Computed values

Q: What does HISS give for Sc on Hf's site near the interface of monoclinic HfO2(001) on amorphous SiO2 (1.1 Å into the monoclinic HfO2 from interface 2, at a site bonded to 7 O) (remark: one site in one model; a metastable level in HSE06; the same calculation in HSE06 missed its lab check)?
A: The transition level above valence band of monoclinic HfO2 (0/-1) is 1.72 eV.